Simulation summary

Crystal; Symmetry; Case; experimental value; Method; Result
beta-LiPb; Pm-3m; -; a = 3.529 Å (β, CsCl type, high-temperature form); GGA-PBE; "density ρ 7.774 g/cm3; average nearest-neighbour interatomic distance 3.097 Å; lattice constant a 3.576 Å; average of the 8 shortest interatomic distances from the Pb site 3.097 Å"
Cs2SrV4O12; P4/mmm, no. 123; +3% axial strain along [001] at fixed cross-section; -; r²SCAN; "harmonic average of the effective mass of holes over crystal directions 3.217 m₀; total energy per atom referenced to zero strain 3.634 meV per atom; longitudinal stress in uniaxial tension (+) or compression (−) 2.264 GPa"
WMoN2; Cm, no. 8; -; -; GGA-PBE; "lattice constant a 9.969 Å; lattice parameter b 5.740 Å; lattice parameter c 5.704 Å; density ρ 12.53 g/cm3; average nearest-neighbour interatomic distance 2.162 Å; ∠(a, c) of the conventional cell 90.06 degrees"
LaAlTa2O8; C2, no. 5; under biaxial strain of +2% in the (100) plane; -; GGA-PBE; "lattice constant a 6.641 Å; lattice parameter b 12.05 Å; lattice parameter c 5.077 Å; density ρ 6.513 g/cm3; average nearest-neighbour interatomic distance 1.942 Å; shortest Ta nearest-neighbour distance 1.927 Å"